At the LAK on r2SCAN geometries level, an O atom (bonded to 1 In and 2 Ga; 2.55 Å from the defect) at an O vacancy holding two H (charge 0; as two H on metals; the missing O was bonded to 2 In, 1 Ga and 1 Zn; nearest metals Ga at 1.7 Å, Zn at 2.0 Å, In at 2.2 Å, In at 2.6 Å and Zn at 3.3 Å) in amorphous InGaZnO4 quenched at 3 K/ps (remark: such values missed their lab check; a learned potential made the glass) shows a ¹⁷O quadrupolar coupling constant C_Q of 4.19 MHz.